Calculated properties

Formula; Symmetry; Case; Theory; Result
LiZrNbAg; Pmm2; +1% biaxial strain in the (100) plane; PET-OMat-S (machine-learned potential); "E(ε) − E(0) 1.695 meV per atom; direction-averaged in-plane stress σ_ip (positive for tension) 1.486 GPa"
Mg2SnSiN4; I-4; -0.8% uniaxial strain along [001]; PET-OMAD-S+D3(BJ) (machine-learned potential); "E(ε) − E(0) 0.097 meV per atom; uniaxial stress (tension positive) -0.318 GPa"